Simulation summary

hexagonal Si2 Ti1 [P6_222], C40 structure, (11-21)[-12-1-3] shear, all other stress components relaxed
functional: r²SCAN
Ti-Si bond length (most elongated bond of this type) under a shear strain of 0%: 2.697 Å
Ti-Si bond length (most elongated bond of this type) under a shear strain of 1.4%: 2.708 Å
Ti-Si bond length (most elongated bond of this type) under a shear strain of 3.5%: 2.727 Å
Ti-Si bond length (most elongated bond of this type) under a shear strain of 7%: 2.764 Å
Ti-Si bond length (most elongated bond of this type) under a shear strain of 10.5%: 2.808 Å
Ti-Si bond length (most elongated bond of this type) under a shear strain of 14%: 2.859 Å